Simulation summary

CoPd<sub>2</sub>RuSi<sub>8</sub> [P4mm], +1.5% biaxial strain in the (001) plane | WC | density of states N(E) averaged over approximately E<sub>F</sub> ± 0.4 eV: 0.297 states/eV per atom
NbP<sub>2</sub>Ta [Cm] | DFT (PBE) | density of states N(E) averaged over approximately E<sub>F</sub> ± 0.4 eV: 0.234 states/eV per atom
Al<sub>6</sub>N<sub>5</sub>P [P3m1] | PBE+D4 | density of states N(E) averaged over approximately E<sub>F</sub> ± 0.4 eV: 0.075 states/eV per atom
CdMgNi<sub>4</sub>O<sub>8</sub> [F-43m] | DFT (PBE) | density of states N(E) averaged over approximately E<sub>F</sub> ± 0.4 eV: 0.496 states/eV per atom | spin polarization around the Fermi energy: 83.47 % | largest local spin magnetic moment μ<sub>spin</sub>: 0.752 μB